Formula; Space group; Case; Functional; Remark; Result
Mo(111)/wz-Al0.86B0.14N(0001)/Mo(111) heterostructure under short-circuit conditions; -; single-domain ordered alloy film of 8 cation planes, less abundant cation in zigzag chains, atomically sharp contacts to bcc molybdenum strained to the film; RPBE on r2SCAN+rVV10 geometries; not checked against measurements; out-of-plane electric field E_film (negative if opposed to the polarization P) -4.2 MV/cm
4H-silicon carbide; -; complex of a chlorine dopant on a carbon site and a titanium dopant on a silicon site (Cl_C–Ti_Si), 4H polytype, charge +3, on the C site with 4 Si at 1.89 Å and the Si site with 4 C at 1.88 to 1.89 Å, atom: C with 3 Si at 1.85 to 1.89 Å and 1 Ti at 1.96 Å, 2.0 Å from the defect; PBEsol ΔSCF on r2SCAN geometries; such values missed their lab check; "C 1s XPS chemical shift vs. the equivalent site in the defect-free crystal 0.64 eV; C 1s core-level shift with respect to the site-averaged pristine bulk value 0.61 eV"
inward diffusion of H at the Al-terminated (110) surface of the γ phase of TiAl; -; indices of the four-atom cell, the most weakly bound atom of an adsorbed layer of 10.2 H atoms/nm² (7 per cell), with the others left on the surface, from its most stable site on the surface to that up to 2.15 Å deep; RPBE on rescaled rev-vdW-DF2 geometries; not checked against measurements; overall ΔE‡ (no ZPE correction) 1.12 eV
bilayer of BiTeI (Te-Bi-I from the bottom) on BiTeI (I-Bi-Te from the bottom) sliding from AcB CaB to AcB AbC stacking; -; sites labeled bottom to top, uppercase for anions and lowercase for cations; rev-vdW-DF2; "not checked against measurements; sensitive to the choice of valence shells"; "interlayer E_bind 17.55 meV/Å²; sliding activation barrier Ea 30.31 meV per unit cell; areal sliding energy barrier 1.846 meV/Å²; critical shear stress for interlayer sliding 377 MPa"
interstitial C near the interface of HfO2/SiO2 on Si(001) (model 2); -; 0.1 Å into the amorphous SiO2 from interface 3, the second interface of SiO2 with HfO2, bonded to 2 O + 1 Si at charge +2, bonded to 1 Hf + 1 O + 1 Si at charge -1, Fermi level at the VBM of Si, against graphite; HSE06 hybrid DFT; "one site in one model; includes a wider rearrangement of the stack; not checked against measurements"; "formation energy of the 0 charge state 3.99 eV; formation energy of the -1 charge state 5.12 eV"
clean Mo(110); -; band of the antisymmetric C-H stretch of CH3 bonded to Al and Mo (one mode per cell) at the reacting site after the step AlHMe2 → AlMe2* + H*, A_cell = 1.1 nm²; r2SCAN+rVV10; the product may have lower forms; "mean length of the bonds involved in the stretch 1.095 Å; bond-parallel Cartesian force constant k∥ between the two bonded atoms 30.0 eV/Å²"
(Li, Y)-codoped w-ZnO with Li on 8.33% and Y on 8.33% of cation sites; -; relaxed lattice parameters and positions (zero stress), one Zn40Li4Y4O48 SQS, no configurational averaging; r2SCAN+rVV10; -; "Q_Bader(Zn), mean 1.28 e; Q_Bader(Li), mean 0.89 e; Q_Bader(Y), mean 2.15 e; Q_Bader(O), mean -1.32 e"
slab of Ge(111) whose top-layer atoms are each capped with one H; -; etch step (*Ge)3GeH + Br2(g) → (*Ge)3GeBr + HBr(g) (Br2 replacing H), 1.25 nm² slab model; HSE06-D3(BJ)//r2SCAN+rVV10; its k-points omit Γ, so the gap may be too wide; "calculated Eg of the thin slab before reaction, surface states included 1.82 eV; vacuum-aligned HOMO level of the starting slab -4.88 eV; E_LUMO (slab, before reaction, vs. vacuum) -3.06 eV; calculated thin-slab band gap including surface states after the reaction step and removal of any gaseous product 1.82 eV; vacuum-aligned highest occupied level of the product slab, free of gaseous products -5.16 eV; lowest unoccupied orbital energy ε_LUMO of the slab relative to E_vac (post-step, any volatile product removed) -3.34 eV"
one In adatom on freestanding perfect 1H-MoS2 monolayer with the in-plane lattice expanded by 4% biaxially; -; -; RPBE on r2SCAN+rVV10 geometries; not checked against measurements; cross-layer diffusion barrier starting at the landing site 4.90 eV
silicon (100)-(2×1) surface with one NH2 group and one hydrogen atom per dimer and the groups lined up on one side of the row; -; band of the Si-N stretch of NH2 bonded to Si (4 modes per cell) at the reacting site before the step N-H* + MoO2Cl2 → N-MoO2Cl* + HCl, A_cell = 1.2 nm²; r2SCAN+rVV10; not checked against measurements; infrared band strength per cell for out-of-plane polarisation 46 km/mol
amorphous 5:1:3 indium-gallium-zinc oxide; -; "Zn atom (neighbours O at 1.90, 1.94, 1.99 and 2.04 Å; nearest metal Zn at 3.08 Å; 2.09 Å from the defect) at an O vacancy (charge +2; the missing O was bonded to 3 In and 1 Zn; nearest metals Zn at 2.1 Å, In at 2.5 Å, In at 2.6 Å, In at 2.8 Å and Zn at 3.1 Å)"; LAK ΔSCF on r2SCAN geometries; "not checked against measurements; a learned potential made the glass; includes a lasting rearrangement of the glass; without the cell's charged background, about 0.2 eV higher per unit of positive charge"; ΔBE(Zn 2p) relative to the Zn mean in the defect-free film -0.63 eV
Rh(CH2CHCH2)3* → Rh(CH2CHCH2)2(CH2CHCH)* + H* on Rh(111) precovered with 7.6 CO/nm²; -; lateral cell area: 1.57 nm²; rev-vdW-DF2; "this method missed its lab check on clean surfaces' barriers; any barrier to entering the layer is left out"; TS energy vs. gas-phase reactant -1.49 eV
CH3CH2I* → CH2CH2I* + H* on Ru(0001) precovered with 5.9 Cl/nm²; -; lateral cell area: 1.02 nm²; harmonic transition-state theory on RPBE//rev-vdW-DF2; the barrier may be too high, as the path starts above the reactants' lowest state; "log10(kf/s⁻¹) at 200 °C -4.5; log10(kf/s⁻¹) at 300 °C -1.6; log10(kf/s⁻¹) at 400 °C 0.4; log₁₀(k_−1/s⁻¹), reverse step, per site with θ = 1 for each reacting adsorbate, T = 300 °C 8.8"
Ta(110) bearing 3.3 terrace F per nm²; -; etch step *TaF + *F → TaF2(g) (the Ta is an adatom, and takes F from the terrace), A = 1.23 nm² per surface cell; r2SCAN+rVV10; "not checked against measurements; a higher saddle may lie on the way"; "ΔE‡ 0.58 eV; reverse barrier from the adsorbed products 0.38 eV"
clean Ir(111); -; "band of the skeletal bend at CH bonded to two C and Pt (mixed with the skeletal bend at C bonded to three C; the higher in wavenumber of 2 such; one mode per cell) at the reacting site after the step Pt(MeCp)Me3 → Pt(MeCp)Me2* + Me*, A_cell = 1.0 nm²"; r2SCAN+rVV10; "such values missed their lab check in r2SCAN+rVV10; other bonds also changed, which the equation doesn't show; the product may have lower forms"; harm. freq. 584 cm⁻¹
diamond(111), with one H on each top C atom, after adsorbing 18.3 O per nm²; -; removal of one surface atom as CO(g), A = 0.88 nm² per surface cell; rev-vdW-DF2//r2SCAN+rVV10; "not checked against measurements; an upper bound"; removal energy at the easiest site found, with any ligands taken from the surface 5.89 eV
wurtzite Zn0.67Mg0.33O with Sc on 8.33% of the cation sites and compensating vacancies on 4.17% of the cation sites; -; stress-free, one quasi-random Zn26Mg16Sc4O48 cell, single domain; r2SCAN meta-GGA; not checked against measurements; "stiffness coefficient C11 188 GPa; stiffness coefficient C12 113 GPa; stiffness coefficient C13 100 GPa; stiffness coefficient C33 120 GPa; stiffness coefficient C44 44 GPa"
electron-impact ion-pair formation from the gas-phase CoCl2–tetrahydrofuran adduct, giving CoCl2⁻ and the THF radical cation with the electron scattered; -; thf: tetrahydrofuran; r2SCAN-D4//ωB97X-D3(BJ); not checked against measurements; reaction threshold energy from thermochemistry at 0 K 7.38 eV
IGZO (InGaZnO4); P2/m; complex of an aluminum dopant on a gallium site and a missing zinc atom (Al_Ga–v_Zn), cation-ordered structure, total magnetic moment 1 μB for q = -1 and 0 μB for q = -2; HSE06 hybrid DFT; "one charge is never the lowest (negative U); the carrier changes its orbital on the way; from an extrapolated curve; such barriers missed their lab check, and real ones can be far lower"; classical h⁺ capture barrier (CCD curve crossing, q_initial = -2) 0.00 eV
aqueous cleavage of the Sn-O bond of Sn(OH)3-OZn(OH)(H2O)2 (a cluster model of an oxide of In, Ga, Zn or Sn, such as IGZO or ITO) by HF; -; extra explicit H2O: 3, etchant: 1 mol/L, path: alternative to lowest found, mechanism: metal binds incoming group first; LC-ωPBE-D3(BJ)/SMD//B3LYP-D4; "this method missed its lab check; the metal has fewer neighbors than in many solids, so may react far more easily than its film; the metal may hold too few waters; ωB97M-V's barriers on metals are below measured ones; forms with a further bridge, which can be much lower, were left out"; Gibbs free energy barrier at 25 °C (largest rise from the reactants or any preceding minimum) 56.4 kJ/mol
monoclinic hafnia; P2_1/c; complex of a sulfur dopant on an oxygen site and a tantalum dopant on a hafnium site (S_O–Ta_Hf), charge -1, spin 1, on the O site with 3 Hf at a mean 2.08 Å, about C1 symmetry, nucleus: O with 3 Hf at 2.12 to 2.24 Å and 1 Ta at 2.16 Å, 2.16 Å from the atom with the most spin; HSE06 hybrid DFT; -; "¹⁷O Fermi contact term 0.08 MHz; axial component of the ¹⁷O hyperfine tensor, (A∥ − A_iso)/2 -2.66 MHz; ¹⁷O quadrupole coupling constant -0.76 MHz; EFG asymmetry parameter η 0.55; N↑ − N↓ in the atom's Voronoi cell 0.080 electrons; site-projected net spin of p character (PAW sphere) 0.017 electrons"
Ir at the Cu(111)/Ru(0001) coincidence interface; -; solute on the most open Cu site, 0.72 nm² per solute atom, 13:12 surface-cell match, 16.1° rotation, Ru strain -2.7% and -2.7%; r2SCAN meta-GGA; "not checked against measurements; an idealized interface, with no sites tried inside the Ru"; solute binding energy relative to a substitutional site in bulk Cu, negative if bound 0.01 eV
the gas-phase protolysis Pt(NH2)F5 + NH3 → Pt(NH2)2F4 + HF; -; -; ωB97M-V//ωB97X-D3(BJ); "this method missed its lab check on transition metals' reaction enthalpies; spin-contaminated; a species has a lower, rearranged form; strong spin-orbit coupling is left out"; "reaction enthalpy ΔHr (298 K) -128.5 kJ/mol; ΔG of reaction at 100 °C and 1 bar -124.0 kJ/mol; ΔG of reaction at 200 °C and 1 bar -123.1 kJ/mol; ΔG of reaction at 300 °C and 1 bar -122.3 kJ/mol; ΔG of reaction at 400 °C and 1 bar -121.8 kJ/mol"
isolated slab with 8 metal-atom layers built from bulk P42/nmc ZrO2 in the (112) orientation; -; orientation given for a 3.6 × 3.6 × 5.2 Å bulk cell, each surface carrying 1 adsorbed HCl per 37 Å²; r2SCAN+rVV10; "not checked against measurements; the bare film is only metastable; it may have no barrier to the lower form; only metastable"; total-energy change on adsorption per HCl added to the pristine slab (negative if stabilizing) -2.589 eV
reaction Ti(N(CH3)2)3Cp(g) + 2/3 Si3H8(g) → TiSi2(s) + CpH(g) + 3 CH3NCH2(g) + 11/3 H2(g); -; -; rev-vdW-DF2; this method missed its lab check, putting depositions too far uphill; "electronic contribution to the reaction energy 3.77 eV; Gibbs free energy change at 200 °C for gaseous reactants and products each at 1 bar -0.61 eV; Gibbs free energy change at 300 °C for gaseous reactants and products each at 1 bar -1.39 eV; Gibbs free energy change at 400 °C for gaseous reactants and products each at 1 bar -2.18 eV"
F⁻-induced cleavage of the Si-C bond of SiF3-CH2Cl in water (cluster model of an as-deposited or plasma-treated low-k film); -; 3 additional explicit water molecules, 1 M etchant, associative mechanism; ωB97M-V/SMD//B3LYP-D4; this method missed its lab check; "ΔG of the first intermediate (adduct) vs. separated reactants at 25 °C -27.5 kJ/mol; ΔG of TS2 vs. separated reactants (Si–O formation, 25 °C) -11.0 kJ/mol; Gibbs free energy change from the separated reactants to the second intermediate, an adduct, at 25 °C -15.2 kJ/mol; relative free energy of the third TS with respect to the separated reactants, Si-C scission and H transfer at 25 °C 86.9 kJ/mol; ΔG(separated reactants → product complex) at 25 °C -131.0 kJ/mol"
amorphous 2:3:1 indium-gallium-zinc oxide; -; "O atom (bonded to 1 In and 2 Ga; 3.09 Å from the defect) at an O vacancy holding one H (charge +1; as H on metal; the missing O was bonded to 3 In; nearest metals In at 2.0 Å, In at 2.1 Å, In at 2.4 Å, Ga at 3.1 Å and Zn at 3.3 Å)"; LAK on r2SCAN geometries; "such values missed their lab check; a learned potential made the glass"; ¹⁷O quadrupole coupling C_Q (eQV_zz/h) 5.61 MHz
monoclinic gallium(III) oxide; -; selenium dopant on an oxygen site (Se_O), O site of threefold coordination bonded to two octahedrally coordinated Ga, +2 charge state, Se displaced off the lattice site; PBEsol (partly with r2SCAN force constants) + T-matrix; "not checked against measurements; the defect's scattering is probably a little low; a charged defect's resonance can depend on the cell's size"; lowest resonance frequency in phonon scattering from the phase shifts, including broad resonances 1.9 THz
zinc-blende gallium phosphide; F-43m; cerium dopant on a gallium site (Ce_Ga); DD-RSH-CAM; not checked against measurements; "zero-phonon transition energy for electron capture by the q = +1 defect 1.94 eV; relaxation energy for electron capture in charge state +1 0.38 eV; ⟨ħω⟩ (e⁻ capture, initial q = +1) 24 meV; configuration-coordinate crossing-point barrier for electron capture by the +1 charge state 1.62 eV; emission maximum assuming radiative electron capture by a center of charge +1 1.56 eV; emission FWHM at 300 K for electron capture in charge state +1 0.34 eV"
the gas-phase dissociative electron attachment e⁻ + CoCp(CO)(thf) → CoCp(CO)⁻ + THF; -; thf: tetrahydrofuran; PBE0-D3(BJ)//ωB97X-D3(BJ); "not checked against measurements; a ground state's spin is unsure"; reaction threshold energy from thermochemistry at 0 K -0.38 eV
ZB gallium arsenide; -; complex of a beryllium dopant on a gallium site and a tellurium dopant on an arsenic site (Be_Ga–Te_As), q = 0; r2SCAN meta-GGA; "such values missed their lab check, which had only other elements; one k-point can split like atoms by about 0.3 eV"; "initial-state chemical shift of the Ga 2p binding energy with respect to the defect-free host, averaged over 3 atoms located 3.3 Å from the center of the defect 0.22 eV; initial-state chemical shift of the Ga 2p binding energy with respect to the defect-free host, averaged over 5 atoms located 4.1 Å from the center of the defect -0.02 eV; initial-state chemical shift of the Ga 2p binding energy with respect to the defect-free host, averaged over 3 atoms located 4.9 Å from the center of the defect -0.09 eV"
bare Si0.5Ge0.5(100), with buckled dimers (p(2×2)); -; one impact of a neutral 50 eV Ar atom, incident at 75° from the normal, on a line that passes 1.37 Å from Ge 1.4 Å below the top and 1.78 Å from Si 0.9 Å below the top, slab at 0 K, at the moment of the greatest force on the projectile; r2SCAN meta-GGA; "not checked against measurements; one trajectory, not a mean"; potential energy with respect to the substrate at rest and the projectile at infinite separation 5.45 eV